Relaxed structures from a DFT study of these cases:
- RuO4 adsorbed on a full inhibitor layer of 1-hexyne (bound by BuCCH → C6H9* + ½ H2; 6.3 per nm²) on bare Ru(0001)
- the reaction [C6H8]H* + RuO4 → [C6H8]ORuO2(OH)* at a full inhibitor layer of 1-hexyne (bound by BuCCH → C6H9* + ½ H2; 6.3 per nm²) on bare Ru(0001)
- the reaction RuO4 → RuO3* + O* at a full inhibitor layer of 1-hexyne (bound by BuCCH → C6H9* + ½ H2; 6.3 per nm²) on bare Ru(0001)
- RuO4 adsorbed on a full inhibitor layer of 1-hexyne (bound by BuCCH → C6H9* + ½ H2; 6.3 per nm²), less one molecule per cell, on bare Ru(0001)
- the reaction [C6H9]* + RuO4 → [C6H9]O2RuO2* at a full inhibitor layer of 1-hexyne (bound by BuCCH → C6H9* + ½ H2; 6.3 per nm²), less one molecule per cell, on bare Ru(0001)
- the reaction RuO4 → RuO4* (between the inhibitors) at a full inhibitor layer of 1-hexyne (bound by BuCCH → C6H9* + ½ H2; 6.3 per nm²), less one molecule per cell, on bare Ru(0001)
- the reaction RuO4 → RuO3* + O* at a full inhibitor layer of 1-hexyne (bound by BuCCH → C6H9* + ½ H2; 6.3 per nm²), less one molecule per cell, on bare Ru(0001)

They can include metastable forms and reference structures, such as a clean host or a free molecule. Learned potentials proposed many of the starting structures, and made any amorphous part.

A slab (C54H81O4Ru101), relaxed in r2SCAN+rVV10 with the first 50 atoms held:
240
Lattice="13.485 0 0 -6.7425 11.6784 0 0 0 30" pbc="T T F"
Ru 0 1.557 6
Ru 2.697 1.557 6
Ru 5.394 1.557 6
Ru 8.091 1.557 6
Ru 10.788 1.557 6
Ru -1.349 3.893 6
Ru 1.348 3.893 6
Ru 4.045 3.893 6
Ru 6.742 3.893 6
Ru 9.439 3.893 6
Ru -2.697 6.229 6
Ru 0 6.229 6
Ru 2.697 6.229 6
Ru 5.394 6.229 6
Ru 8.091 6.229 6
Ru -4.046 8.564 6
Ru -1.349 8.564 6
Ru 1.348 8.564 6
Ru 4.045 8.564 6
Ru 6.742 8.564 6
Ru -5.394 10.9 6
Ru -2.697 10.9 6
Ru 0 10.9 6
Ru 2.697 10.9 6
Ru 5.394 10.9 6
Ru 1.348 0.779 8.126
Ru 4.045 0.779 8.126
Ru 6.742 0.779 8.126
Ru 9.439 0.779 8.126
Ru 12.136 0.779 8.126
Ru 0 3.114 8.126
Ru 2.697 3.114 8.126
Ru 5.394 3.114 8.126
Ru 8.091 3.114 8.126
Ru 10.788 3.114 8.126
Ru -1.349 5.45 8.126
Ru 1.348 5.45 8.126
Ru 4.045 5.45 8.126
Ru 6.742 5.45 8.126
Ru 9.439 5.45 8.126
Ru -2.697 7.786 8.126
Ru 0 7.786 8.126
Ru 2.697 7.786 8.126
Ru 5.394 7.786 8.126
Ru 8.091 7.786 8.126
Ru -4.046 10.121 8.126
Ru -1.349 10.121 8.126
Ru 1.348 10.121 8.126
Ru 4.045 10.121 8.126
Ru 6.742 10.121 8.126
Ru 8.087 1.56 10.219
Ru -1.338 3.882 10.247
Ru 1.331 3.874 10.226
Ru 4.051 3.892 10.218
Ru 9.442 3.904 10.222
Ru -2.699 6.228 10.222
Ru 2.704 6.221 10.219
Ru 5.412 6.219 10.218
Ru 8.088 6.223 10.203
Ru -4.053 8.546 10.244
Ru 6.774 8.547 10.246
Ru -1.34 8.56 10.216
Ru 1.342 8.559 10.216
Ru 4.047 8.557 10.196
Ru -5.387 10.908 10.228
Ru 2.687 10.902 10.204
Ru 5.376 10.925 10.204
Ru -2.682 10.951 10.244
Ru 2.693 1.546 10.27
Ru 5.404 1.545 10.255
Ru 0.015 1.56 10.255
Ru 10.805 1.557 10.256
Ru 6.75 3.923 10.281
Ru 0.019 6.265 10.259
Ru 0.014 10.933 10.264
Ru 9.425 0.713 12.299
Ru 5.365 3.128 12.33
Ru 8.136 3.103 12.346
Ru -1.368 5.443 12.307
Ru 1.398 5.416 12.285
Ru 4.076 5.396 12.32
Ru 9.403 5.438 12.33
Ru -2.636 7.721 12.318
Ru 2.685 7.725 12.298
Ru 5.361 7.811 12.313
Ru -3.981 10.031 12.267
Ru 3.991 10.05 12.296
Ru 6.588 10.036 12.309
Ru -1.359 10.124 12.323
Ru 1.382 10.081 12.344
Ru 12.081 0.779 12.418
Ru -0.01 3.124 12.445
Ru 10.744 3.08 12.396
Ru 2.722 3.161 12.355
Ru 4.073 0.712 12.542
Ru 1.431 0.657 12.599
Ru 6.78 0.669 12.596
Ru 6.756 5.357 12.615
Ru 0.001 7.675 12.579
Ru 8.146 7.891 12.607
C -5.455 10.517 13.537
O -0.008 1.539 13.645
C 8.276 1.746 13.733
C -1.528 4.166 13.742
C 5.221 6.501 13.689
C 1.504 8.72 13.736
C -1.467 8.841 13.722
C 5.111 11.016 13.692
C 5.397 1.866 13.755
O 1.418 3.875 13.783
C 8.228 6.381 13.802
C 8.398 0.475 14.147
O 2.757 0.875 14.149
C 1.589 7.429 14.112
C -4.896 9.394 14.114
C 5.189 9.761 14.123
C 5.419 0.594 14.208
C 8.354 5.122 14.226
C 5.181 5.264 14.188
C -1.536 7.576 14.161
C 11.401 3.15 14.366
Ru 2.301 2.529 14.867
H 2.366 5.734 15.105
H 8.986 3.373 15.197
H 2.624 10.62 15.189
C 1.698 6.572 15.325
H 11.892 1.407 15.373
H 4.653 8.165 15.376
C 5.286 9.052 15.423
C 1.814 11.329 15.375
H 5.586 3.698 15.549
C 8.47 4.294 15.462
C 5.086 4.67 15.537
H -1.317 5.973 15.546
H 0.723 6.106 15.504
C -1.766 6.969 15.493
H 6.307 8.658 15.515
C -4.459 9.136 15.52
H -3.367 9.083 15.542
H 0.929 10.696 15.468
H -2.56 11.239 15.524
C -1.547 11.652 15.54
C 11.53 2.413 15.625
H -2.846 6.806 15.564
H 7.464 3.971 15.744
H 4.039 4.428 15.732
H -0.889 10.793 15.687
H 8.676 8.142 15.822
H 10.537 2.263 16.054
H -0.063 3.292 16.138
H -4.525 11.157 16.284
H 4.728 1.876 16.413
H 10.217 5.076 16.44
H 7.459 10.294 16.437
O 2.685 2.976 16.456
H 6.622 5.897 16.45
H 3.237 7.489 16.524
C -4.944 10.175 16.529
C -1.014 3.07 16.635
C 2.173 7.257 16.606
H -0.227 7.972 16.622
H -1.733 8.845 16.563
C 4.923 9.895 16.645
H 3.852 10.107 16.626
H 5.43 10.866 16.602
C 8.791 0.4 16.687
C 5.303 0.988 16.682
H 8.293 1.373 16.66
C 9.165 4.912 16.677
C 5.597 5.574 16.657
H 4.999 6.486 16.679
C -1.31 7.84 16.663
H 1.668 8.219 16.745
H 9.859 0.599 16.812
H 6.339 1.317 16.803
H 8.74 5.894 16.919
H -1.431 4.029 16.963
H -0.31 1.24 17.499
H 9.487 3.008 17.621
H 2.367 5.36 17.593
H 0.502 11.033 17.746
H 3.73 0.106 17.79
C -0.756 2.181 17.844
C 1.925 6.341 17.8
H 5.978 3.884 17.92
C 9.066 3.983 17.885
H 0.847 6.163 17.883
H 4.803 8.189 17.933
C 5.265 9.179 17.943
H 2.084 10.32 17.923
C 1.558 11.281 17.888
C 4.747 0.445 17.988
C 5.517 4.874 18.008
H -2.811 7.177 18.044
C -1.719 7.253 18.004
H 6.343 8.998 17.981
H -3.501 9.688 18.044
C -4.588 9.782 17.958
H 8.012 3.797 18.112
H -1.344 6.225 18.078
H 4.467 4.678 18.25
H -4.987 8.781 18.168
H 11.774 1.919 18.319
H -1.436 11.236 18.306
H 1.137 3.061 18.398
H 1.983 0.106 18.794
H 4.076 2.316 18.825
C 0.171 2.839 18.858
H 7.221 5.886 18.886
H -2.633 4.577 18.966
H -6.198 10.8 18.989
C -5.108 10.769 18.996
C 4.71 1.473 19.108
C 9.776 4.495 19.131
C 6.183 5.654 19.133
C 2.458 6.886 19.117
H 3.548 6.932 19.114
C 8.487 0.352 19.198
H 7.946 1.301 19.178
H -0.252 3.779 19.224
C -1.214 8.067 19.186
H -0.125 8.158 19.16
H -1.628 9.078 19.172
C 4.807 9.928 19.187
H 5.131 10.972 19.163
H 5.707 1.863 19.329
H 5.678 6.604 19.318
H 2.09 7.898 19.308
H 3.719 9.927 19.266
H 9.542 0.581 19.373
H 9.413 5.482 19.426
H 0.344 2.193 19.721
H 4.312 1.041 20.029
H 9.621 3.817 19.973
H 2.158 6.257 19.958
H -4.788 10.499 20.004
H 6.179 5.089 20.068
H -1.489 7.608 20.138
H 5.205 9.475 20.097
H 1.38 11.455 20.051

A slab (C54H81O4Ru101), relaxed in r2SCAN+rVV10 with the first 50 atoms held:
240
Lattice="13.485 0 0 -6.7425 11.6784 0 0 0 30" pbc="T T F"
Ru 0 1.557 6
Ru 2.697 1.557 6
Ru 5.394 1.557 6
Ru 8.091 1.557 6
Ru 10.788 1.557 6
Ru -1.349 3.893 6
Ru 1.348 3.893 6
Ru 4.045 3.893 6
Ru 6.742 3.893 6
Ru 9.439 3.893 6
Ru -2.697 6.229 6
Ru 0 6.229 6
Ru 2.697 6.229 6
Ru 5.394 6.229 6
Ru 8.091 6.229 6
Ru -4.046 8.564 6
Ru -1.349 8.564 6
Ru 1.348 8.564 6
Ru 4.045 8.564 6
Ru 6.742 8.564 6
Ru -5.394 10.9 6
Ru -2.697 10.9 6
Ru 0 10.9 6
Ru 2.697 10.9 6
Ru 5.394 10.9 6
Ru 1.348 0.779 8.126
Ru 4.045 0.779 8.126
Ru 6.742 0.779 8.126
Ru 9.439 0.779 8.126
Ru 12.136 0.779 8.126
Ru 0 3.114 8.126
Ru 2.697 3.114 8.126
Ru 5.394 3.114 8.126
Ru 8.091 3.114 8.126
Ru 10.788 3.114 8.126
Ru -1.349 5.45 8.126
Ru 1.348 5.45 8.126
Ru 4.045 5.45 8.126
Ru 6.742 5.45 8.126
Ru 9.439 5.45 8.126
Ru -2.697 7.786 8.126
Ru 0 7.786 8.126
Ru 2.697 7.786 8.126
Ru 5.394 7.786 8.126
Ru 8.091 7.786 8.126
Ru -4.046 10.121 8.126
Ru -1.349 10.121 8.126
Ru 1.348 10.121 8.126
Ru 4.045 10.121 8.126
Ru 6.742 10.121 8.126
Ru 0.012 1.532 10.246
Ru 10.794 1.541 10.233
Ru 5.4 1.554 10.212
Ru 8.09 1.552 10.224
Ru -1.35 3.882 10.225
Ru 1.357 3.892 10.244
Ru 4.044 3.908 10.215
Ru 9.439 3.921 10.236
Ru 2.687 6.224 10.217
Ru 5.399 6.22 10.218
Ru 8.077 6.227 10.227
Ru -4.045 8.551 10.221
Ru -1.335 8.553 10.225
Ru 1.344 8.558 10.223
Ru 4.043 8.561 10.21
Ru -5.406 10.91 10.223
Ru -2.706 10.912 10.208
Ru 2.694 10.903 10.214
Ru 5.403 10.903 10.23
Ru 2.675 1.553 10.25
Ru 6.748 3.934 10.267
Ru -2.697 6.219 10.256
Ru 0.019 6.254 10.259
Ru 6.757 8.591 10.273
Ru 0.01 10.933 10.254
Ru 4.096 0.712 12.302
Ru 9.419 0.72 12.316
Ru 5.37 3.115 12.316
Ru 8.1 3.096 12.325
Ru -0.005 3.184 12.344
Ru -1.383 5.397 12.322
Ru 4.044 5.388 12.307
Ru 2.668 7.723 12.314
Ru -2.665 7.774 12.323
Ru 5.349 7.786 12.318
Ru -4.051 10.055 12.304
Ru -1.379 10.138 12.305
Ru 1.381 10.107 12.331
Ru 4.036 10.051 12.315
Ru 12.06 0.773 12.4
Ru 10.781 3.047 12.371
Ru 2.74 3.147 12.386
Ru 1.297 5.374 12.355
Ru 8.129 7.777 12.375
Ru 9.426 5.392 12.527
Ru 6.75 0.677 12.575
Ru 1.413 0.792 12.555
Ru 6.71 5.345 12.612
Ru -0.001 7.699 12.59
Ru 6.721 9.996 12.579
O -0.083 1.658 13.565
C 5.312 1.806 13.708
C 8.239 1.784 13.725
C 5.172 6.501 13.716
C 1.508 8.794 13.732
C -1.478 8.862 13.717
C -5.272 10.919 13.7
C 5.119 11.068 13.731
C 10.806 4.621 13.761
C 8.151 6.481 13.797
O 2.488 1.923 13.953
O 0.391 4.476 13.986
C 8.267 0.505 14.132
C -5.116 9.67 14.149
C 5.17 0.552 14.153
C 5.126 5.242 14.164
C 8.107 5.209 14.239
C 1.585 7.532 14.171
C -1.548 7.603 14.164
C 5.188 9.806 14.164
C 11.059 3.473 14.365
Ru 1.662 3.363 14.835
H 12.128 1.926 15.253
H 8.801 3.538 15.307
H 2.461 6.017 15.353
H 4.414 8.279 15.379
H 0.9 10.613 15.389
H -2.599 10.842 15.361
H 2.597 10.934 15.412
C 1.624 11.432 15.407
H 5.504 3.648 15.499
H 3.88 4.206 15.465
C 8.198 4.425 15.501
C 4.913 4.565 15.456
H -2.841 6.678 15.494
C 1.701 6.797 15.456
C -1.787 6.974 15.486
H -3.85 8.714 15.505
C -4.886 9.07 15.49
C 5.14 9.091 15.465
C -1.818 11.6 15.478
C 11.431 2.712 15.559
H -1.227 6.04 15.574
H 0.77 6.247 15.622
H 7.998 8.163 15.606
H 6.095 8.581 15.617
H 7.208 4.027 15.726
H -0.929 11.045 15.796
H 10.528 2.17 15.876
H 3.554 1.373 16.292
O 2.044 3.712 16.449
H -0.603 4.068 16.389
C 4.528 0.943 16.547
H 5.235 1.778 16.532
H -2.034 8.844 16.534
H -4.533 10.943 16.501
H 7.291 1.217 16.578
H 9.774 5.435 16.559
H 6.134 5.91 16.635
C -5.132 10.037 16.645
H 3.765 10.253 16.647
H 7.314 10.37 16.626
H 5.377 10.92 16.607
C 8.189 0.596 16.665
C -1.457 3.48 16.738
C 8.738 5.143 16.735
C 5.142 5.447 16.679
H 4.424 6.273 16.664
C 2.004 7.651 16.689
C -1.505 7.894 16.673
H 3.038 7.995 16.658
H -0.445 8.151 16.695
H 1.395 8.561 16.682
C 4.821 9.977 16.67
H 9.028 1.293 16.763
H 8.183 6.069 16.925
H -2.184 4.185 17.148
H -0.285 1.806 17.382
H 9.234 3.316 17.747
C -0.987 2.524 17.826
H 0.502 10.739 17.835
C 4.485 0.334 17.941
H 5.635 3.765 17.902
H 2.356 5.941 17.945
H 2.24 10.745 17.94
H -2.906 11.134 17.926
C 1.369 11.406 17.912
C 8.669 4.231 17.957
H 3.965 4.251 18.01
C 4.984 4.645 17.962
H 0.717 6.522 17.976
C 1.759 6.859 17.969
H -3.004 7.08 17.966
C -1.926 7.261 17.991
H 4.605 8.31 18.007
H 6.187 9.02 18.015
H -3.729 9.153 17.989
C 5.126 9.271 17.984
C -4.794 9.393 17.983
H 7.633 3.911 18.103
H -1.459 6.273 18.084
H 8.177 8.426 18.063
H 11.643 1.939 18.191
H -1.264 11.64 18.206
H 0.57 3.79 18.619
H 3.046 1.754 18.733
C 4.01 1.313 19.006
C -0.307 3.247 18.98
H 4.717 2.136 19.125
H -2.001 9.11 19.135
H -4.678 11.247 19.102
C 8.045 0.54 19.196
H 7.194 1.227 19.185
C 9.194 4.862 19.239
H 10.266 5.056 19.177
C 5.314 5.441 19.214
H 6.324 5.857 19.161
C 2.052 7.645 19.24
C -1.578 8.104 19.21
H 1.552 8.618 19.23
C 4.75 10.094 19.21
C -5.13 10.259 19.189
H 5.189 11.094 19.16
H 8.95 1.142 19.321
H 4.622 6.276 19.341
H -0.499 8.213 19.313
H 3.669 10.217 19.294
H 7.281 10.405 19.286
H -0.984 3.967 19.449
H 8.699 5.816 19.444
H 3.118 7.839 19.358
H 0.022 2.549 19.753
H 3.901 0.826 19.977
H 9.023 4.208 20.096
H 5.254 4.823 20.113
H 1.716 7.105 20.128
H -1.957 7.652 20.129
H 5.097 9.622 20.131
H -4.769 9.806 20.115
H 1.204 11.578 20.075

A slab (C54H81Ru100), relaxed in r2SCAN+rVV10 with the first 50 atoms held:
235
Lattice="13.485 0 0 -6.7425 11.6784 0 0 0 27.5" pbc="T T F"
Ru 0 1.557 6
Ru 2.697 1.557 6
Ru 5.394 1.557 6
Ru 8.091 1.557 6
Ru 10.788 1.557 6
Ru -1.349 3.893 6
Ru 1.348 3.893 6
Ru 4.045 3.893 6
Ru 6.742 3.893 6
Ru 9.439 3.893 6
Ru -2.697 6.229 6
Ru 0 6.229 6
Ru 2.697 6.229 6
Ru 5.394 6.229 6
Ru 8.091 6.229 6
Ru -4.046 8.564 6
Ru -1.349 8.564 6
Ru 1.348 8.564 6
Ru 4.045 8.564 6
Ru 6.742 8.564 6
Ru -5.394 10.9 6
Ru -2.697 10.9 6
Ru 0 10.9 6
Ru 2.697 10.9 6
Ru 5.394 10.9 6
Ru 1.348 0.779 8.126
Ru 4.045 0.779 8.126
Ru 6.742 0.779 8.126
Ru 9.439 0.779 8.126
Ru 12.136 0.779 8.126
Ru 0 3.114 8.126
Ru 2.697 3.114 8.126
Ru 5.394 3.114 8.126
Ru 8.091 3.114 8.126
Ru 10.788 3.114 8.126
Ru -1.349 5.45 8.126
Ru 1.348 5.45 8.126
Ru 4.045 5.45 8.126
Ru 6.742 5.45 8.126
Ru 9.439 5.45 8.126
Ru -2.697 7.786 8.126
Ru 0 7.786 8.126
Ru 2.697 7.786 8.126
Ru 5.394 7.786 8.126
Ru 8.091 7.786 8.126
Ru -4.046 10.121 8.126
Ru -1.349 10.121 8.126
Ru 1.348 10.121 8.126
Ru 4.045 10.121 8.126
Ru 6.742 10.121 8.126
Ru 5.401 1.546 10.218
Ru 8.089 1.544 10.22
Ru 10.786 1.537 10.206
Ru 0.008 1.554 10.236
Ru 2.7 1.559 10.227
Ru -1.339 3.884 10.226
Ru 1.336 3.886 10.247
Ru 4.041 3.9 10.218
Ru 9.443 3.922 10.241
Ru -2.692 6.219 10.247
Ru 2.693 6.22 10.223
Ru 5.403 6.224 10.212
Ru 8.085 6.218 10.245
Ru -1.337 8.55 10.224
Ru -4.042 8.552 10.224
Ru 1.341 8.559 10.229
Ru 4.052 8.565 10.22
Ru -5.395 10.896 10.214
Ru -2.705 10.909 10.211
Ru 2.703 10.895 10.221
Ru 5.411 10.89 10.217
Ru 6.749 3.938 10.272
Ru 0.007 6.254 10.259
Ru 6.759 8.593 10.282
Ru 0.015 10.931 10.266
Ru 4.061 0.728 12.322
Ru 9.425 0.716 12.315
Ru 12.132 0.782 12.305
Ru 1.373 0.851 12.342
Ru 10.861 3.045 12.286
Ru 0.025 3.09 12.328
Ru 2.66 3.108 12.275
Ru 5.362 3.123 12.318
Ru 8.108 3.083 12.323
Ru 1.385 5.389 12.299
Ru 4.043 5.379 12.313
Ru 2.699 7.716 12.32
Ru -2.667 7.761 12.331
Ru 5.371 7.785 12.329
Ru -4.066 10.063 12.317
Ru -1.378 10.132 12.305
Ru 1.397 10.108 12.349
Ru 4.091 10.062 12.335
Ru -1.291 5.323 12.403
Ru 8.139 7.758 12.357
Ru 6.735 0.667 12.582
Ru 6.739 5.338 12.641
Ru 9.445 5.34 12.593
Ru -0.003 7.659 12.59
Ru 6.764 10.019 12.618
C 5.239 1.828 13.713
C 8.256 1.775 13.722
C -2.632 4.592 13.748
C 5.183 6.487 13.722
C 1.515 8.747 13.717
C -1.492 8.868 13.712
C -5.19 11.233 13.729
C 5.236 11.204 13.746
C 8.178 6.511 13.829
C 8.258 0.485 14.115
C -1.671 3.705 14.086
C 1.559 7.457 14.115
C 5.15 0.567 14.16
C 5.069 5.22 14.152
C -1.565 7.613 14.169
C 5.23 9.932 14.175
C -5.15 9.961 14.161
C 8.121 5.231 14.265
H -0.534 2.129 14.948
C -1.249 2.89 15.275
H 8.791 3.511 15.266
H 2.33 5.863 15.283
H 4.431 8.387 15.349
H 2.571 10.852 15.348
C 1.636 6.702 15.399
H 0.861 10.634 15.41
H -2.606 10.872 15.394
C 1.633 11.409 15.387
H 5.413 3.624 15.492
H 3.789 4.214 15.487
C 8.229 4.414 15.51
C 4.835 4.55 15.457
H -2.923 6.825 15.519
C -1.848 7.034 15.505
H 8.017 8.363 15.528
H -3.848 8.967 15.461
C 5.152 9.199 15.465
C -4.895 9.293 15.466
C -1.815 11.621 15.491
H 11.338 2.33 15.581
H -1.364 6.063 15.618
H 0.658 6.244 15.578
H 6.106 8.688 15.63
H 7.232 4.051 15.772
H -0.925 11.061 15.793
H 0.229 4.166 16.184
H 3.6 1.426 16.315
C -0.668 3.611 16.485
H 9.897 5.335 16.503
H 6.144 5.878 16.536
H -2.007 8.913 16.549
C 8.31 0.594 16.64
C 4.565 0.968 16.567
H 7.471 1.296 16.566
H 5.299 1.78 16.553
C 2.023 7.537 16.621
H 3.069 7.837 16.55
H 1.452 8.472 16.628
H 5.357 11.005 16.649
H -4.565 11.096 16.599
H 9.217 1.208 16.703
C 8.862 5.075 16.732
C 5.149 5.436 16.659
H 4.451 6.279 16.684
C -1.501 7.95 16.678
H -0.433 8.177 16.671
C 4.809 10.056 16.685
C -5.153 10.176 16.683
H 3.752 10.322 16.657
H 7.288 10.497 16.69
H -1.384 4.341 16.88
H 8.347 6.012 16.983
H 0.378 1.862 17.166
C -0.31 2.611 17.58
H 9.394 3.214 17.649
H 0.523 10.806 17.808
H 12.269 2.063 17.87
H 5.726 3.774 17.872
C 8.844 4.121 17.923
H 2.372 5.84 17.894
H 0.734 6.442 17.934
C 1.781 6.764 17.912
H -3.742 9.193 17.947
H 2.255 10.714 17.945
H -2.883 11.157 17.939
C 1.425 11.423 17.896
C 4.517 0.35 17.957
C 5.083 4.657 17.962
H -2.978 7.138 18.003
C -1.902 7.333 18.011
H 4.588 8.357 17.974
H 8.157 8.48 17.995
H 6.171 9.066 18.007
C 5.11 9.318 17.982
C -4.804 9.445 17.972
H 7.815 3.798 18.112
H 4.068 4.264 18.103
H -1.425 6.35 18.11
H -1.235 11.644 18.212
H 1.247 3.767 18.547
H 3.079 1.74 18.804
C 0.312 3.264 18.806
C 4.061 1.318 19.039
H 6.515 5.868 19.043
H 7.296 1.287 19.148
H 4.759 2.151 19.141
H 10.503 4.912 19.08
H -2.007 9.182 19.148
C 8.121 0.569 19.174
H -0.357 4.015 19.235
C 9.438 4.702 19.199
C 5.504 5.472 19.175
C 2.098 7.551 19.176
C -1.542 8.195 19.212
H 1.62 8.534 19.156
C 4.734 10.101 19.234
C -5.113 10.232 19.237
H 5.172 11.103 19.214
H -4.616 11.203 19.228
H 9.046 1.137 19.304
H 4.836 6.323 19.328
H 3.168 7.721 19.289
H -0.465 8.348 19.275
H 3.654 10.22 19.326
H 7.303 10.42 19.336
H 8.947 5.639 19.476
H 0.531 2.53 19.585
H 3.99 0.825 20.011
H 9.326 4.008 20.035
H 5.495 4.873 20.088
H 1.751 7.028 20.069
H -1.869 7.734 20.147
H 5.087 9.601 20.139
H -4.784 9.697 20.13
H 1.246 11.618 20.057
